Task: estimate the vdW-DF2 result for N* on clean Ta(110) (θ = 0.81 nm⁻²).
Answer: shortest N_ads–Ta_surf bond distance 2.06 angstrom